Computed values

At the PBE level, cubic TiZrSrBaO6 in F-43m, cubic (remark: doubtful: the cell and its end members may not have kept one structure) shows a mixing energy relative to Ba2ZrTiO6 and Sr2ZrTiO6 in the Fm-3m structure of 4.922 meV atom⁻¹.